First-principles data

According to transition-state theory on r²SCAN+rVV10 with PBEsol's prefactor, a single cobalt adatom at a close-packed step of V(110) (remark: this method missed its lab check on barriers; the adatom is metastable, as it's lower once it enters or rearranges the surface; the program warned about an electronic state; functionals disagree on its spin) has a k_terrace per path for hopping (T = 25 °C) of 2.4e+08 s⁻¹, a k_terrace per path for hopping (T = 100 °C) of 1.5e+09 s⁻¹, a k_terrace per path for hopping (T = 250 °C) of 1.2e+10 s⁻¹ and a k_terrace per path for hopping (T = 400 °C) of 3.9e+10 s⁻¹. According to transition-state theory on RPBE with r²SCAN+rVV10's prefactor, a single Rh adatom at a B step (with a triangular microfacet) of Al(111) (remark: the same calculation in r2SCAN+rVV10 missed its lab check on barriers; the adatom is metastable, as it's lower once it enters or rearranges the surface; the prefactor is assumed, and may be tenfold off; only a scale, as the barrier is under 3 kT) has a k_terrace per path for hopping (T = 400 °C) of 1.8e+11 s⁻¹. At the transition-state theory on RPBE with r²SCAN+rVV10's prefactor level, a single Cr adatom at a B step (with a triangular microfacet) of Cu(111) (remark: the same calculation in r2SCAN+rVV10 missed its lab check on barriers; only a scale, as the barrier is under 3 kT) shows a k_terrace per path for hopping (T = 25 °C) of 8e+11 s⁻¹, a k_terrace per path for hopping (T = 100 °C) of 9.1e+11 s⁻¹, a k_terrace per path for hopping (T = 250 °C) of 1.1e+12 s⁻¹ and a k_terrace per path for hopping (T = 400 °C) of 1.2e+12 s⁻¹. At the transition-state theory on r²SCAN+rVV10 with PBEsol's prefactor level, a single Pd adatom at a B step (with a triangular microfacet) of Pd(111) (remark: this method missed its lab check on barriers; the slab's magnetism may be an artefact) shows a k_terrace per path for hopping (T = 25 °C) of 1.2e+10 s⁻¹ and a k_terrace per path for hopping (T = 100 °C) of 3.3e+10 s⁻¹.